DFT results

pristine TiN(100), surface Ti atom (bonded to 5 N, and to O of the adsorbate; 0.1 Å above the adsorbate-free surface's top heavy atom) beside intact adsorbed SOCl2, adsorbed at a surface density of 0.86 × 10¹⁴ per cm²; PBEsol ΔSCF on r²SCAN+rVV10 geometries (remark: its lab check passed, but had no case like this; partly dissociated, with a bond stretched by over 18%; at best metastable, as a reacted form is lower); core-level Ti 2p3/2 binding-energy shift (relative to the substrate's own line) 0.37 eV
NiCl2 adsorbed on Al/Ni-terminated NiAl(110) precovered with 12.8 H per nm², 0.94 nm² cell; RPBE//rev-vdW-DF2 (remark: the same calculation in rev-vdW-DF2 missed its lab check on clean surfaces; the layer rearranges into a higher form than its reference, and a lower one may exist); adsorption energy (negative if bound) -1.80 eV; change in adsorption energy from the clean surface (positive if weaker) 0.20 eV